DFT results

step AlH2* + CuI* → AlH2I* + Cu* on θ-CuAl2(101) terminated by Al/Cu by rev-vdW-DF2 (remark: this method missed its lab check) -> activation barrier from the separately adsorbed reactants 0.24 eV
reaction MoBr4* + H* → MoBr3* + HBr* on Mo/Si-terminated tetragonal MoSi2(110) by r2SCAN+rVV10//rev-vdW-DF2 (remark: the same calculation in rev-vdW-DF2 missed its lab check; the saddle is only one stage's, and another may be higher; DFT didn't follow the whole path; the saddle is mainly another motion than the bond's breaking) -> activation barrier from the separately adsorbed reactants 1.99 eV
reaction Ru(dmbd)(CO)3* + O* → Ru(dmbd)(CO)2* + CO2* on Ru(10-15) precovered with 5.9 O per nm², 1.69 nm² cell, dmbd: 2,3-dimethylbutadiene by RPBE//rev-vdW-DF2 (remark: the layer rearranges into a higher form than its reference, and a lower one may exist; the search may have missed a lower arrangement of the layer) -> activation barrier from the separately adsorbed reactants 1.34 eV
the reaction Ir(MeCp)(cod)* + O* → Ir(cod)* + cyclo[C(CH3)CH(O)CHCHCH]* on Ir(100), cod: 1,5-cyclooctadiene by RPBE//rev-vdW-DF2 (remark: the path may rise further; only an estimate, as no saddle converged) -> activation barrier from the separately adsorbed reactants 0.10 eV
Si3H8* + Cl* → SiH3SiH2SiH2* + HCl* on Si-terminated Mo3Si(110) with a Cl precoverage of 8.9 per nm², slab area 1.35 × 10⁻¹⁴ cm² per cell by r2SCAN+rVV10//rev-vdW-DF2 (remark: the same calculation in rev-vdW-DF2 missed its lab check on clean surfaces' barriers; the layer rearranges into a higher form than its reference, and a lower one may exist; the barrier may be too high, as the path starts above the reactants' lowest state) -> activation barrier from the separately adsorbed reactants 3.61 eV
the reaction Al(CH3)3Cl* + RuCl(CO)3* → Ru(CH3)Cl(CO)3* + Al(CH3)2Cl* on Al/Ru-terminated RuAl(110) by optB88-vdW//rev-vdW-DF2 (remark: the same calculation in rev-vdW-DF2 missed its lab check; the barrier may be far too high, as the path may not begin at the reactant's lowest pose; only an estimate, as no saddle converged) -> activation barrier from the separately adsorbed reactants 0.96 eV
reaction Si3H8* + Cl* → SiH3SiH2SiH2* + HCl* on Si-terminated IrSi(011) (axes b < a < c) precovered with 7.6 Cl per nm², slab area 1.57 × 10⁻¹⁴ cm² per cell by optB88-vdW//rev-vdW-DF2 (remark: the same calculation in rev-vdW-DF2 missed its lab check on clean surfaces' barriers; the layer rearranges into a higher form than its reference, and a lower one may exist) -> activation barrier from the separately adsorbed reactants 1.58 eV
surface step Si2H6* + F* → SiH3SiH2* + HF* on an Mo(110) slab carrying 7.1 preadsorbed F atoms per nm², slab area 1.12 × 10⁻¹⁴ cm² per cell by RPBE//rev-vdW-DF2 (remark: the layer rearranges into a higher form than its reference, and a lower one may exist; an adsorbate has partly split; an adsorbed state may be short-lived; it may split as it lands; the barrier may be far too high, as the path may not begin at the reactant's lowest pose) -> activation barrier from the separately adsorbed reactants 2.47 eV
the reaction NiCl* + H* → Ni* + HCl* on Al-terminated Ni2Al3(10-11) by optB88-vdW//rev-vdW-DF2 (remark: the same calculation in rev-vdW-DF2 missed its lab check; the path's real top is probably higher; only an estimate, as no saddle converged) -> activation barrier from the separately adsorbed reactants 2.45 eV
surface step Rh(CH2CHCH2)(CO)2* + O* → Rh(CH2CHCH)(CO)2* + OH* on an Rh(211) slab carrying 7.5 preadsorbed O atoms per nm², slab area 1.07 × 10⁻¹⁴ cm² per cell by rev-vdW-DF2 (remark: this method missed its lab check on clean surfaces' barriers; the layer rearranges into a higher form than its reference, and a lower one may exist) -> activation barrier from the separately adsorbed reactants 1.07 eV
the reaction AlI* + H* → Al* + HI* on Al/Cu-terminated η2-CuAl(001) (axes b < c < a) by RPBE//rev-vdW-DF2 (remark: the path's real top is probably higher; probably too high; only an estimate, as no saddle converged) -> activation barrier from the separately adsorbed reactants 1.58 eV
reaction Hf(N(CH3)2)3(NH2)* + H* → Hf(N(CH3)2)2(NH2)* + HN(CH3)2* on Hf/N-terminated HfN(100) by optB88-vdW//rev-vdW-DF2 (remark: the same calculation in rev-vdW-DF2 missed its lab check; a much lower path may exist) -> activation barrier from the separately adsorbed reactants 2.51 eV